{"compound": "KCaBiBr6", "space_group": "P-31c", "method": "r2SCAN shifted to the HSE06 gap + spin-orbit coupling", "refractive index extrapolated to infinite wavelength": 1.95, "optical dielectric constant": 3.82, "index of refraction at 589 nm": 2.06, "long-wavelength refractive-index anisotropy": 0.024, "birefringence Δn at 589 nm": 0.031, "Abbe no.": 10}
{"compound": "RuTeSe", "space_group": "P213, cubic", "method": "DFT-r2SCAN", "number of 4p electrons per selenium atom in filled states": 4.3, "normalized first moment of the occupied Se 4p projected density of states about the VBM [eV]": -3.60}